Computed values

r²SCAN gives In4Bi (No. 164) (-0.8% uniaxial strain along [1-100]) a mean density of states in a window of roughly ±0.2 eV centred on EF of 0.418 states/eV per atom, a total energy per atom referenced to zero strain of 0.062 meV per atom and a uniaxial stress (tension positive) of -0.083 GPa.
rVV10 predicts that Zr3S2Se2Te2 (No. 156) has a mean density of states in a window of roughly ±0.2 eV centred on EF of 0.251 states/eV per atom, an isotropic shear modulus μ (Hill approximation) of 19.59 GPa, a modulus of elasticity (Hill average) of 49.09 GPa, an elastic stiffness coefficient c11 of 91.53 GPa, an elastic stiffness coefficient c12 of 21.50 GPa and an elastic stiffness coefficient c13 of 13.13 GPa.
TPSS predicts that rock-salt ZrN has a mean density of states in a window of roughly ±0.2 eV centred on EF of 0.332 states/eV per atom and a mean Fermi speed of 10.20 10⁵ m/s.
LDA predicts that TiZn5 (No. 65) (on the lattice of HfZn5) has a mean density of states in a window of roughly ±0.2 eV centred on EF of 0.486 states/eV per atom.
HLE17 gives Y3Co2Ga (P4/mmm) (-2.25% biaxial strain in the (001) plane, other dimensions held) a mean density of states in a window of roughly ±0.2 eV centred on EF of 0.512 states/eV per atom, a degree of spin polarisation around EF of -6.32 % and a largest on-site spin moment of 1.449 Bohr magnetons.
HSE06 predicts that Sr2CaAlN3 (No. 123) has a mean density of states in a window of roughly ±0.2 eV centred on EF of 0.076 states/eV per atom.
r²SCAN predicts that Sn3Cu2In (P-6m2) has a mean density of states in a window of roughly ±0.2 eV centred on EF of 0.397 states/eV per atom, a polarization-averaged intraband plasma energy of 8.096 eV, a basal-plane Drude plasma energy ħω_p of 8.401 eV, a ħω_p,c of 7.448 eV, a product of resistivity and electron mean free path, averaged over directions of 9.047 10⁻¹⁶ Ω m² and a basal-plane resistivity scaling figure of merit (ρ0λ) of 8.714 10⁻¹⁶ Ω m².
TM gives Ir2TiAl4 (No. 166) a mean density of states in a window of roughly ±0.2 eV centred on EF of 0.334 states/eV per atom.
optB88-vdW predicts that beta-MgAgSb (P4/nmm) (+2.25% biaxial strain in the (100) plane) has a mean density of states in a window of roughly ±0.2 eV centred on EF of 0.161 states/eV per atom, a total energy per atom referenced to zero strain of 5.907 meV per atom and an average in-plane stress (σxx + σyy)/2 (tensile > 0) of 1.933 GPa.
PBEsol gives Au2Zn (Cmc21) a mean density of states in a window of roughly ±0.2 eV centred on EF of 0.279 states/eV per atom, a polarization-averaged intraband plasma energy of 7.006 eV and a product of resistivity and electron mean free path, averaged over directions of 11.43 10⁻¹⁶ Ω m².
PBEsol gives Ge4Si3C (No. 6) (-1.2% biaxial strain in the (100) plane) a mean density of states in a window of roughly ±0.2 eV centred on EF of 0.163 states/eV per atom, a total energy per atom referenced to zero strain of 3.111 meV per atom and an average in-plane stress (σxx + σyy)/2 (tensile > 0) of -2.270 GPa.
LDA predicts that TiTaGaC (No. 164) (+3% biaxial strain in the (0001) plane, other dimensions held) has a mean density of states in a window of roughly ±0.2 eV centred on EF of 0.340 states/eV per atom.
BEEF-vdW gives Cr2InGaO6 (No. 6) (on the lattice of Mo2InGaO6) a mean density of states in a window of roughly ±0.2 eV centred on EF of 0.349 states/eV per atom, a degree of spin polarisation around EF of 75.67 % and a largest on-site spin moment of 2.976 Bohr magnetons.
TM gives AlPt5P (No. 123) a mean density of states in a window of roughly ±0.2 eV centred on EF of 0.141 states/eV per atom.
HSE06 predicts that MoCu3 (No. 221) (remark: not the ground state) has a mean density of states in a window of roughly ±0.2 eV centred on EF of 0.496 states/eV per atom, a degree of spin polarisation around EF of -85.47 % and a largest on-site spin moment of 2.205 Bohr magnetons.
PBEsol predicts that Mg2TaPt3 (No. 123) has a mean density of states in a window of roughly ±0.2 eV centred on EF of 0.407 states/eV per atom, an isotropic shear modulus μ (Hill approximation) of 84.11 GPa, a modulus of elasticity (Hill average) of 215.2 GPa, an elastic stiffness coefficient c11 of 308.3 GPa, an elastic stiffness coefficient c12 of 77.84 GPa and an elastic stiffness coefficient c13 of 121.0 GPa.
PBEsol predicts that CoIrF6 (No. 148) (at 3 GPa) has a mean density of states in a window of roughly ±0.2 eV centred on EF of 0.758 states/eV per atom, a degree of spin polarisation around EF of -70.29 % and a largest on-site spin moment of 2.744 Bohr magnetons.
vdW-DF-C09 predicts that BaMgIn3 (No. 119) (+1% biaxial strain in the (001) plane) has a mean density of states in a window of roughly ±0.2 eV centred on EF of 0.338 states/eV per atom, a total energy per atom referenced to zero strain of 1.399 meV per atom and an average in-plane stress (σxx + σyy)/2 (tensile > 0) of 0.654 GPa.
r²SCAN gives Mn2N (No. 194) (+3.6% biaxial strain in the (0001) plane) a mean density of states in a window of roughly ±0.2 eV centred on EF of 0.778 states/eV per atom, a total energy per atom referenced to zero strain of 42.13 meV per atom and an average in-plane stress (σxx + σyy)/2 (tensile > 0) of 20.77 GPa.
WC gives PdIr2Si2 (No. 164) a mean density of states in a window of roughly ±0.2 eV centred on EF of 0.549 states/eV per atom.
HSE06+D3(BJ) gives TiMoS4 (No. 160) (-1.6% uniaxial strain along [1-100]) a mean density of states in a window of roughly ±0.2 eV centred on EF of 0.130 states/eV per atom, a total energy per atom referenced to zero strain of 2.744 meV per atom and a uniaxial stress (tension positive) of -3.243 GPa.
r²SCAN gives VBiTe (No. 31) (remark: not the ground state) a mean density of states in a window of roughly ±0.2 eV centred on EF of 0.658 states/eV per atom, a degree of spin polarisation around EF of 70.07 % and a largest on-site spin moment of 2.381 Bohr magnetons.
r²SCAN+D3(BJ) gives InGa3N3As (Cm) (+3% biaxial strain in the (010) plane) a mean density of states in a window of roughly ±0.2 eV centred on EF of 0.079 states/eV per atom, a total energy per atom referenced to zero strain of 21.40 meV per atom and an average in-plane stress (σxx + σyy)/2 (tensile > 0) of 7.434 GPa.
SCAN+rVV10 gives Au5Ag (No. 189) a mean density of states in a window of roughly ±0.2 eV centred on EF of 0.278 states/eV per atom.